Task: estimate the PW6B95-D3(BJ)//ωB97X-D3(BJ) (ωB97X-V for some structures) result for the gas-phase reaction MoCl5 + SiH3NHSiH3 → Mo(N(SiH3)2)Cl4 + HCl (second reactant: a molecular model of an imide bridge; surface modeled: silicon nitride) (remark: not checked against measurements).
Answer: enthalpy barrier at 298 K with respect to the free reactants on the doublet potential energy surface 25.0 kJ/mol

Q: What does transition-state theory on r2SCAN+rVV10 give for the reaction Si2Cl6 → Si(SiCl3)Cl2* + Cl* at a full inhibitor layer of aniline (bound by aniline → C6H6N* + ½ H2; 2.0 per nm²), less one molecule per cell, on bare W(110) (1.48 nm² cell, gas at 10 Pa) (remark: not checked against measurements; an upper limit; other bonds change too; with estimated vibrations)?
A: The common logarithm of the net per-site reaction rate in s⁻¹ at 250 °C, competition from other reactions ignored is 4.1, the common logarithm of the net per-site reaction rate in s⁻¹ at 400 °C, competition from other reactions ignored is 4.1 and the common logarithm of the net per-site reaction rate in s⁻¹ at 550 °C, competition from other reactions ignored is 4.0.

Q: What does PBEsol on HSE06 geometries give for a Si dangling bond (backed by two Si and one O) (charge 0; spin moment 1 μB; 0.5 Å into the Si from the Si/SiO2 interface at the channel's upper face; nearest its centre are Si at 0.0 Å, O at 1.7 Å and Si at 2.3 Å) in a stack of La-doped HfO2/SiO2 bilayer on the Si(001) substrate (remark: atoms' shifts narrowly missed their lab check; one small model of the interface)?
A: The initial-state Si 2p XPS shift produced by the defect at a single atomic site 0.0 Å from its center is 0.13 eV, the initial-state O 1s XPS shift produced by the defect at a single atomic site 1.7 Å from its center is 0.07 eV, the defect-induced ΔEB(Si 2p) (initial state, averaged over 2 atoms 2.3 Å from the defect center) is 0.07 eV, the initial-state Si 2p XPS shift produced by the defect at a single atomic site 3.1 Å from its center is 0.01 eV, the initial-state O 1s XPS shift produced by the defect at a single atomic site 3.6 Å from its center is 0.00 eV and the initial-state Si 2p XPS shift produced by the defect at a single atomic site 3.6 Å from its center is 0.02 eV.

Q: What does DD-PBE0 on HSE06 geometries give for the vacancy-In pair (V_O–In_Hf) in baddeleyite-type HfO2 (charge +2, spin 1/2, on the O site with 3 Hf at a mean 2.08 Å, about C1 symmetry, nucleus: Hf with 7 O at 2.06 to 2.24 Å, 3.38 Å from the atom with the most spin) (remark: the isotropic part lacks core polarization)?
A: The isotropic hyperfine coupling constant of ¹⁷⁷Hf is -2.67 MHz and the dipolar ¹⁷⁷Hf hyperfine coupling constant T (A∥ = a_iso + 2T) is -0.11 MHz.

Task: estimate the r2SCAN+rVV10 result for Lu,Ta-codoped polar orthorhombic Hf0.5Zr0.5O2 (Pca2₁) with 3.12% Lu and 3.12% Ta on the cation sites (zero pressure, one Hf15Zr15LuTaO64 SQS) (remark: not checked against measurements).
Answer: polycrystalline bulk modulus in the Hill approximation 218 GPa and Hill average of the shear modulus, μH 114 GPa

Q: What does harmonic transition-state theory on RPBE//rev-vdW-DF2 give for the formation of 2 O* from O2* on Ir(111) carrying 1.9 EtCp groups/nm² (surface cell area 1.61 nm²)?
A: The log10 of the rate constant of the forward reaction in s⁻¹ at 200 °C is 13.0, the log10 of the rate constant of the forward reaction in s⁻¹ at 300 °C is 13.1, the log10 of the rate constant of the forward reaction in s⁻¹ at 400 °C is 13.1 and the log10 of the backward rate constant in site⁻¹ s⁻¹ at 300 °C and unit coverages is -1.9.

Task: estimate the ωB97M-V//ωB97X-D3(BJ) result for the gas-phase dissociation AlH2(nBu)⁺ → AlH(nBu) + H⁺ (remark: not checked against measurements).
Answer: ΔE_diss(0 K) 8.57 eV

Q: What does ωB97M-V/SMD//B3LYP-D4 with no outer waters give for [Au(H2O)2]⁺(aq) + C2H3O2⁻(aq) ⇌ [Au(C2H3O2)(H2O)](aq) + H2O (ligand, in any protonation state: acetate) (remark: this method missed its lab check; the method's mean absolute error on like measurements is 8.1 log units)?
A: The binding constant expressed as log10 K at 25 °C is 9.6 and the standard reaction free energy ΔG° at 25 °C is -54.7 kJ/mol.

Task: estimate the transition-state theory on optB88-vdW//r2SCAN+rVV10 result for the reaction [C4H7O]* + MoCl5 → Cl* + [C4H7O]MoCl4* at a full inhibitor layer of butanal (bound by butanal → C4H7O* + ½ H2; 5.6 per nm²) on bare TiN(100) (1.78 nm² cell, gas at 10 Pa) (remark: not checked against measurements; each molecule is taken to wait as the bound ion; from a constrained structure, not a true saddle; other bonds change too; the top may be a constrained point on the way into the layer; with estimated vibrations).
Answer: log10 kr (reverse reaction, kr in s⁻¹) at 400 °C -5.2

Task: estimate the PBE0-D3(BJ)//ωB97X-D3(BJ) result for the gas-phase dissociative ionization e⁻ + HfCl3(StBu) → HfCl2(StBu) + Cl⁺ + 2 e⁻ (remark: not checked against measurements).
Answer: 0 K thermochemical limit for the reaction 18.23 eV

Q: What does r²SCAN give for an O atom (neighbours Ga at 1.87 Å (which has 4 O), Zn at 1.92 Å (3 O), Zn at 2.03 Å (4 O), In at 2.52 Å (6 O); 3.32 Å from the defect) at an O vacancy (charge +1; the missing O was bonded to 2 In and 2 Zn; nearest metals Zn at 1.7 Å, In at 2.3 Å, In at 2.8 Å, Zn at 3.1 Å and Ga at 3.1 Å) in amorphous In-Ga-Zn oxide (In:Ga:Zn = 1:1:2) (remark: a learned potential made the glass; it may ionize in a larger cell; this form is never the stable one in HSE06)?
A: The s-channel spin population in the atom's projector augmented-wave sphere is 0.010 electrons and the p-projected spin density integrated over the atomic PAW sphere is 0.070 electrons.

Task: estimate the r2SCAN-D4//ωB97X-D3(BJ) result for gaseous Mo(dmae) (name: (2-dimethylaminoethoxo)molybdenum) (remark: not checked against measurements).
Answer: VIE 5.79 eV, AIE 5.40 eV and vertical EA 0.13 eV

Task: estimate the r2SCAN on r2SCAN+rVV10 geometries result for a surface Cu atom (bonded to 9 Cu, and to O of the adsorbate; 0.1 Å above the adsorbate-free surface's top heavy atom) beside intact adsorbed MeSO3H on bare Cu(111) slab (surface coverage 1.14 nm⁻²).
Answer: ground-state Bader charge of Cu 0.17 e and QTAIM charge of Cu in the presence of the core hole, including the hole's charge 0.67 e

Q: What does r2SCAN+rVV10 give for a shorted capacitor of tetragonal (P4mm) BaTiO3 (001) between Pt(001) electrodes (16 cation planes thick, ending in TiO2 below and BaO above, fcc Pt strained to fit the film, abrupt single-domain model, polarized toward the top interface, planes counted from the interface that the polarization points away from) (remark: not checked against measurements)?
A: The N(EF) in cation plane 7 is 7.1e-06 per eV per cation, the N(EF) in cation plane 8 is 8.9e-08 per eV per cation, the N(EF) in cation plane 9 is 3.2e-06 per eV per cation, the N(EF) in cation plane 10 is 4.5e-08 per eV per cation, the N(EF) in cation plane 11 is 3.7e-05 per eV per cation and the N(EF) in cation plane 12 is 1.1e-06 per eV per cation.

Task: estimate the r2SCAN+rVV10 result for the reaction Si-H* + Mo(NMe2)4 → Si-Mo(NMe2)3* + HNMe2 (Mo(NMe2)4 = tetrakis(dimethylamido)molybdenum) on silicon (100) surface, 2×1 dimer reconstruction, with one hydrogen atom on each dimer atom (1.18 nm² supercell) (remark: this method missed its lab check on barriers; a higher saddle may lie on the way).
Answer: ETS relative to the separated reactants -0.01 eV

Q: What does CCSD(T)//ωB97X-D3(BJ) give for the gas-phase dissociative electron attachment e⁻ + c-C3F6 → C3F5⁻ (SMILES F[C]1C(F)(F)C1(F)F) + F (parent molecule: hexafluorocyclopropane) (remark: not checked against measurements)?
A: The 0 K thermochemical limit for the reaction is 2.25 eV.

Q: What does HSE06 on r2SCAN geometries give for one impact of a neutral 25 eV Ar atom on one-layer-thick 2D MoS2 (incident along the normal, aimed at a point 0.1 Å from the middle of the widest gap between the top atoms, on a line that passes 1.73 Å from S at the top and 1.87 Å from S at the top, slab at 0 K, at the moment of the greatest force on the projectile) (remark: not checked against measurements; one trajectory, not a mean)?
A: The P.E. w.r.t. the resting slab and a non-interacting projectile is 10.94 eV.

Task: estimate the RPBE on r2SCAN geometries result for K_i in amorphous Ta36Si14N50 (relaxed from the largest voids, site-averaged) (remark: the same calculation in r2SCAN missed its lab check; a learned potential made the glass; the glass settled further at some sites; single hops understate the barrier to diffusion).
Answer: migration barrier of the lowest-energy single hop, relative to its starting site 2.09 eV and E_sol at the saddle point of the easiest hop, referenced to bulk K 3.71 eV

Task: estimate the HSE06 ΔSCF on r2SCAN+rVV10 geometries result for an N atom (in C8H19N2OW; bonded to C and W; one of 2 alike) of the adsorbed product of the step O-W(NtBu)2(NMe2)* + H2O → O-W(NtBu)2(OH)* + HNMe2 (earlier: W(NtBu)2(NMe2)2 binds at O-H and loses NMe2 as HNMe2) on hydroxylated α-cristobalite SiO2(101) (single silanols, 4.9 OH/nm²) (surface coverage 0.61 nm⁻²) (remark: not checked against measurements; the product may have lower forms).
Answer: core-level N 1s binding-energy shift (relative to N bonded to C and W in gaseous W(NtBu)2(NMe2)2) 0.66 eV

Task: estimate the transition-state theory with Eckart tunneling on r2SCAN-D4//ωB97X-D3(BJ) result for the gas-phase ligand exchange SiHCl3 + Al(N(CH3)2)3 → SiHCl2N(CH3)2 + Al(N(CH3)2)2Cl (remark: not checked against measurements; overstated, as the saddle lies below the reactants).
Answer: log10 rate constant (cm3 molecule-1 s-1, 100 °C, high-P limit) -14.2, log10 rate constant (cm3 molecule-1 s-1, 200 °C, high-P limit) -14.5, log10 rate constant (cm3 molecule-1 s-1, 300 °C, high-P limit) -14.7 and log10 rate constant (cm3 molecule-1 s-1, 400 °C, high-P limit) -14.8

Task: estimate the ωB97M-V/SMD//B3LYP-D4 result for the first transition state in the aqueous cleavage of the Si-N bond of SiH-NH at a corner of the cage Si4(NH)6, whose other corners bear H (a cluster model of silicon nitride) by OH⁻ (3 further explicit waters, etchant at 1 mol/L, associative path; at this point: Si-O forms).
Answer: Wiberg bond order between the central Si and the leaving N 0.70, q_IAO(central Si) 1.43 e, IAO atomic charge on the departing N atom -1.20 e and Wiberg bond order (WBO) of the forming silicon–oxygen bond 0.18

Q: What does r²SCAN give for the P-As pair (P_Ge–As_Ge) in diamond-cubic Ge (energetically preferred configuration in each charge state) (remark: the pair may not be bound)?
A: The minimum eigenvalue of the elastic dipole tensor P(q = +2), electron chemical potential at the VBM (positive for a defect that expands the host) is 0.7 eV, the middle of the three eigenvalues of the elastic dipole P, charge state q = +2, Fermi level pinned at the VBM, P > 0 for expansion is 0.7 eV and the elastic dipole tensor, max. principal value (q = +2, EF at VBM, > 0 for expansion) is 1.0 eV.

Q: What does CCSD(T)//ωB97X-D3(BJ) give for the gas-phase dissociative electron attachment e⁻ + Ni(CNMe) → Ni⁻ + CNMe (CNMe: methyl isocyanide) (remark: not checked against measurements; some of this molecule's thresholds have a large triples correction)?
A: The 0 K thermochemical limit for the reaction is 0.82 eV.

Q: What does PBEsol ΔSCF on HSE06 geometries give for an N atom (bonded to 3 Si at 1.69 to 1.72 Å; 4.9 Å from the defect's centre; 1.9 Å into the amorphous Si4O5N2 from the interface) at interstitial H (charge -1; 1.4 Å into the Si from the interface) in a stack of Si4O5N2 on Si(001) (remark: atoms' shifts narrowly missed their lab check; one small model of the interface)?
A: The N 1s CLS vs. mean BE inside defect-free a-Si4O5N2 is -1.10 eV, the initial-state N 1s CLS vs. the mean line of the defect-free a-Si4O5N2 interior is -0.88 eV and the core-hole screening part of the nitrogen 1s XPS peak shift from the mean position inside the defect-free amorphous Si4O5N2 layer is -0.22 eV.

Task: estimate the r2SCAN+rVV10 result for H2O adsorbed on bare Mo(110) (coverage 0.89 per nm², intact) (remark: at best metastable, as a reacted form is lower in r2SCAN+rVV10).
Answer: length of the shortest adsorbate-to-surface O-Mo bond 2.29 Å and maximum adsorption-induced O–H bond length change 0.008 Å

Q: What does GGA-PBEsol give for randomly distributed N interstitials in hexagonal Ti in P6_3/mmc, No. 194 (6.2 for every 100 atomic sites of the perfect crystal)?
A: The RMS atomic displacement from lattice sites is 0.03 Å, the largest principal strain against the perfect crystal at equal volume (in any cell, uncertain by up to 2 points) is 0.2 % and the average number of Ti neighbors per interstitial atom is 6.

Task: estimate the HSE06 result for Ta substituting for Mg in rutile F2Mg.
Answer: emission FWHM at room temperature for hole capture in charge state +1 0.84 eV

Q: What does PBEsol + Boltzmann transport give for cubic InIrLi2 in F-43m, No. 216 (remark: the same calculation in r2SCAN missed its lab check)?
A: The EMFP at 295 K (ρλ product / phonon-limited resistivity) is 15.3 nm and the λe (current-weighted, T = 295 K) is 16.4 nm.

Task: estimate the scalar-relativistic MP2 result for an isolated pair of neutral Ar and Fe atoms (lowest electronic state found, spin-unrestricted) (remark: unlike r2SCAN's).
Answer: net unpaired electron count at an internuclear distance of 1.6 Å 4 and net unpaired electron count at an internuclear distance of 1.8 Å 2

Q: What does GGA-PBEsol give for vacancy-compensated Ca-doped Pca2₁ Hf0.5Zr0.5O2, Ca on 3.12% of cation sites and vacancies on 1.56% of O sites (zero pressure, one Zr16Hf15CaO63 SQS)?
A: The ⟨ε^S⟩, static relative permittivity is 24.3, the static dielectric constant along the long a axis at fixed strain is 21.2, the static dielectric tensor component ε22 at constant strain is 26.1 and the static dielectric constant along the polar c axis at fixed strain is 25.6.

Task: estimate the r²SCAN result for an N vacancy with added O near the interface of Al2O3 on GaN(0001) (Al2O3/GaN interface 1, gallium-polar (0001) orientation of the GaN, 1.5 Å into the GaN) (remark: one site in one model; shallow levels aren't counted).
Answer: lowest-energy charge state over the entire GaN bandgap 1 e

Q: What does RPBE on rescaled r2SCAN geometries give for a freestanding 1.17-nm-thick (110)-oriented thin film of cubic Ta in Im-3m, No. 229 (5 ML thick) (remark: not checked against measurements)?
A: The excess energy with respect to bulk at 0 K is 0.437 eV per atom and the energy relative to bulk, normalised to the nominal surface area (T = 0 K) is 2.22 J/m2.